Calculated properties

BaZrV2O8 (space group P-3m1, trigonal) / r2SCAN meta-GGA / average QTAIM charge of Ba: 1.69 e / average QTAIM charge of Zr: 2.75 e / average QTAIM charge of V: 2.28 e / average QTAIM charge of O: -1.12 e
NiRh3Ga (space group Cmcm, orthorhombic) / r2SCAN meta-GGA / fractional change in magnetic moment per fractional change in volume: 3.74 / bulk modulus: 228 GPa
Sr3ZnIn (space group Cmcm, orthorhombic) / r2SCAN meta-GGA / wavelength of the dip in R(λ): 510 nm / reflectivity at the bottom of the spectral dip: 50 %
NbSe2Cl2 (space group P-1, triclinic) / r2SCAN + spin-orbit coupling / spin-orbit-induced spin splitting in the valence band: 0.00 meV / valence-band spin-splitting strength αv: 0.00 eV Å / conduction-band spin splitting: 0.00 meV / CB spin-splitting coefficient α: 0.00 eV Å
Ac3Al2CrO9 (space group P-3m1, trigonal) / r2SCAN+U / cell volume per atom: 11.8 Å³/atom
Ca3Zn2P4 (space group C2/m, monoclinic) / r2SCAN meta-GGA / reflectance (λ = 450 nm): 39 % / reflectance (λ = 550 nm): 34 % / reflectance (λ = 633 nm): 32 % / reflectance (λ = 650 nm): 31 %
ordered Mg0.5Cd0.5S (space group P1, triclinic) / r2SCAN meta-GGA / stiffness matrix element C45: 0.9 GPa / stiffness matrix element C46: 3.9 GPa / stiffness matrix element C56: -0.7 GPa
Ca3Zn4Al7 (space group C2/m, monoclinic) / r2SCAN meta-GGA / unscreened intraband plasma energy: 4.51 eV / lowest bare plasma energy over all polarisations: 3.86 eV / lowest plasmon excitation energy: 13.51 eV / plasmonic quality factor −ε1/ε2 at 633 nm: 0.20 / solar-weighted absorptance of an optically thick sample: 33 % / daylight transmittance of a 10 nm film: 17 %
Ca2Au7Ga2 (space group C2/m, monoclinic) / r2SCAN meta-GGA / N(EF) including spin-orbit coupling: 0.34 per eV per atom
MoP4 (space group C2/c, monoclinic) / r2SCAN meta-GGA / average Bader volume per Mo atom: 14.6 Å^3 / average Bader volume per P atom: 16.7 Å^3
VMn2Ru (space group F-43m, cubic) / r2SCAN meta-GGA / N(EF): 0.87 per eV per atom
LiHgPO4 (space group P-421m, tetragonal) / r2SCAN meta-GGA / modulus of rigidity (G): 29.6 GPa / modulus of elasticity in tension: 79.7 GPa / Poisson ratio (ν): 0.35 / D_calc: 5.86 g/cm^3 / bulk modulus: 78.9 GPa / universal anisotropy index A^U: 1.4
TlF3 (space group Im-3) / r2SCAN meta-GGA / average electron effective mass: 0.48 m₀
SrPdAl (space group Pnma, orthorhombic) / r2SCAN meta-GGA / Im ε_inter at ħω = 3 eV: 5.8 / Im ε_inter at ħω = 5 eV: 3.5
ScUBr6 (space group C2/m, monoclinic) / HSE06 hybrid DFT / calculated minimum direct energy gap: 1.94 eV
SrCaNBr (space group R3m) / r2SCAN meta-GGA / effective mass of electrons in the (001) plane: 0.56 m₀ / me* along c: 0.62 m₀
NaI3O8 (space group P-4, tetragonal) / r2SCAN meta-GGA / incompressibility: 19 GPa
Ga2Sn (space group P63/mmc) / r2SCAN meta-GGA / reflectance (λ = 450 nm): 93 % / reflectance (λ = 550 nm): 93 % / reflectance (λ = 633 nm): 93 % / reflectance (λ = 650 nm): 93 %
NiPd3Sb12 (space group R-3, rhombohedral) / r2SCAN+rVV10 / absolute value of the nuclear quadrupole coupling constant of palladium: 16.1 MHz / highest-frequency Pd NQR line: 4.57 MHz
C18H17FN2O (space group P-1, triclinic) / r2SCAN+rVV10 / C–H nearest-neighbor distance: 1.08 Å / C–N nearest-neighbor distance: 1.32 Å / C–F nearest-neighbor distance: 1.35 Å / C–O nearest-neighbor distance: 1.35 Å / shortest C–C bond length: 1.37 Å
rock-salt HgTe / r2SCAN+rVV10 / Im ε_inter at ħω = 0.5 eV: 5.5 / Im ε_inter at ħω = 0.75 eV: 1.3 / Im ε_inter at ħω = 1 eV: 2.2 / Im ε_inter at ħω = 1.25 eV: 2.2 / Im ε_inter at ħω = 1.5 eV: 2.6 / Im ε_inter at ħω = 2 eV: 30
Tl3Bi2ScSe6 (space group C2/m, monoclinic) / r2SCAN+rVV10 / formation enthalpy: -0.82 eV atom⁻¹
BaLa4Cu5O12 (space group P4/m, tetragonal) / r2SCAN+U / formation enthalpy: -2.36 eV atom⁻¹
Sr8Bi5Se (space group I-4, tetragonal) / r2SCAN+rVV10 / strontium 4d density of states at the Fermi energy per eV per strontium atom: 0.23 / bismuth 6s density of states at the Fermi energy per eV per bismuth atom: 0.004 / bismuth 6p density of states at the Fermi energy per eV per bismuth atom: 1.01 / selenium 4p density of states at the Fermi energy per eV per selenium atom: 0.063